First-principles data

Within r2SCAN, YAuAl (P-62m, No. 189) is found to have an elastic stiffness C11 of 153 GPa, an elastic stiffness C12 of 60.9 GPa, an elastic stiffness C13 of 86.8 GPa, an elastic stiffness C33 of 137 GPa and an elastic stiffness C44 of 67.1 GPa. Within r²SCAN+rVV10, Na2PtBr4 (I4/mmm) is found to have a main component Vzz of the EFG tensor at Na of 0.006 ×10²¹ V/m², a η of the EFG at Na of 0.00, a magnitude of the Na quadrupole coupling constant of 0.014 MHz, a position of the highest-frequency peak in the sodium NQR spectrum of 0.007 MHz, a main component Vzz of the EFG tensor at Br of 37.5 ×10²¹ V/m² and a η of the EFG at Br of 0.05. Mg14TiVO16 (Pmmm) was studied in r²SCAN+U, where its elastic stiffness C44 equals 133 GPa, its elastic stiffness C55 equals 146 GPa and its elastic stiffness C66 equals 133 GPa. Within r²SCAN+rVV10, Sr2GaGeSe5 (Cmc21) is found to have a magnetic moment per atom of 0.0 μB per atom. Within r2SCAN, SrZr3O4F6 (Fm-3m, No. 225) is found to have an energy above hull (E_hull) of 0.0 meV per atom, a cohesive energy per atom of 6.53 eV per atom and a ρ_calc of 5.49 g/cm^3. Within r2SCAN, RbGd(SO4)2·H2O (P2_1/c, No. 14) is found to have a mean atoms-in-molecules (AIM) basin volume for Rb of 25.9 Å^3, a mean atoms-in-molecules (AIM) basin volume for Gd of 14.1 Å^3, a mean atoms-in-molecules (AIM) basin volume for H of 2.1 Å^3, a mean atoms-in-molecules (AIM) basin volume for S of 3.4 Å^3 and a mean atoms-in-molecules (AIM) basin volume for O of 15.7 Å^3. Rh3Zn2Ga (P4/mmm) was studied in r2SCAN, where its volume per atom equals 13 Å³ per atom. CuMg2GaSe4 (I-42m) was studied in r²SCAN shifted to the HSE06 gap, where its refractive index perpendicular to the c axis at 589 nm equals 2.64 and its refractive index at 589 nm for light polarized along c equals 2.53. LaCu2InSi (P4/nmm, No. 129) was studied in r2SCAN, where its La 5d orbital occupancy per atom equals 2.3, its barycentre of the filled part of the La 5d band referenced to the Fermi energy equals -2.33 eV, its La 4f orbital occupancy per atom equals 0.2, its barycentre of the filled part of the La 4f band referenced to the Fermi energy equals -1.83 eV, its Cu 3d orbital occupancy per atom equals 9.7 and its barycentre of the filled part of the Cu 3d band referenced to the Fermi energy equals -3.27 eV. Within r2SCAN, AgScS2 (C2/m, No. 12) is found to have an Ag 4d orbital occupancy per atom of 9.8, a DOS-weighted average of E − E_VBM over occupied Ag 4d states of -3.51 eV, a Sc 3d orbital occupancy per atom of 1.6, a S 3p orbital occupancy per atom of 4.9 and a DOS-weighted average of E − E_VBM over occupied S 3p states of -2.86 eV. Within r2SCAN, MoCoGa (I4mm, No. 107) is found to have a volume per atom of 13 Å³ per atom. Within r2SCAN, Mg3Ir4Ge4 (Immm, No. 71) is found to have an Ir 5d orbital occupancy per atom of 8.3, a barycentre of the filled part of the Ir 5d band referenced to the Fermi energy of -2.99 eV, a Ge 4s orbital occupancy per atom of 1.5, a barycentre of the filled part of the Ge 4s band referenced to the Fermi energy of -9.13 eV, a Ge 4p orbital occupancy per atom of 2.8 and a barycentre of the filled part of the Ge 4p band referenced to the Fermi energy of -4.26 eV. magnesium indium selenide (MgIn2Se4) (I-42m, No. 121) was studied in r²SCAN+rVV10, where its energy separation between the two highest valence bands equals 0.00 eV. Within r2SCAN, Sc3CoGa5 (Amm2, No. 38) is found to have a ρλ along the worst axis of 73.6 ×10⁻¹⁶ Ω m². Within r2SCAN, Ba2CaMg3 (P4/mmm) is found to have an imaginary part of the dielectric constant due to interband transitions at 3 eV of 5.5 and an imaginary part of the dielectric constant due to interband transitions at 5 eV of 2.3. Sc5Ru4Zn (P4/mmm) was studied in r2SCAN, where its volume per atom equals 17 Å³ per atom. Within r2SCAN, Nb4InC2P (P-6m2, No. 187) is found to have a shear modulus of 110 GPa, a Young's modulus E of 277 GPa, a Poisson ratio (ν) of 0.25, a ρ_calc of 7.60 g/cm^3, a bulk modulus of 187 GPa and an elastic anisotropy (universal index) of 0.31. Within r2SCAN, Y6IrAg5 (Cmmm) is found to have a shear modulus of 29.5 GPa, a Young's modulus E of 78.7 GPa, a Poisson ratio (ν) of 0.33, a ρ_calc of 7.58 g/cm^3, a bulk modulus of 79.1 GPa and an elastic anisotropy (universal index) of 0.11. Ba2Au4InGe3 (P-4m2, No. 115) was studied in r2SCAN, where its bare Drude plasma energy equals 4.59 eV, its minimum Drude plasma frequency over polarization directions equals 3.78 eV, its energy of the lowest plasmon mode equals 11.61 eV, its Q_LSP (−ε′/ε″) at 633 nm equals 0.22, its solar absorptance at zero transmittance equals 40 % and its visible light transmittance of a 10 nm film equals 32 %. BiMo6Se8 (R-3) was studied in r2SCAN, where its Fermi-level density of states equals 0.47 per eV per atom. Within r²SCAN+rVV10, Tl3La2ScTe6 (C2/m, No. 12) is found to have a magnitude of the Sc quadrupole coupling constant of 3.57 MHz and a position of the highest-frequency peak in the scandium NQR spectrum of 0.701 MHz. Within r²SCAN+U+rVV10 shifted to the HSE06 gap, Li2TlMnBr6 (R-3, No. 148) is found to have a computed offset of the absorption onset above the band gap of 0.18 eV, an absorption threshold for vertical transitions at α = 10 μm⁻¹ of 1.68 eV, a 589 nm absorption coefficient due to k-conserving transitions of 7.7 per μm and an ideal solar cell efficiency η (thickness L = 0.5 μm, direct absorption) of 26.3 %. Within r2SCAN, MgNi2Ir (Cmmm) is found to have a magnitude of the Ni quadrupole coupling constant of 8.70 MHz and a position of the highest-frequency peak in the nickel NQR spectrum of 4.35 MHz. Within r2SCAN, Sc3Pt7Si4 (C2/m, No. 12) is found to have a bare Drude plasma energy of 2.91 eV, a minimum Drude plasma frequency over polarization directions of 2.24 eV, an energy of the lowest plasmon mode of 19.82 eV, a solar absorptance at zero transmittance of 47 %, a visible light transmittance of a 10 nm film of 24 % and an energy width ΔE of the hyperbolic window of 0.00 eV.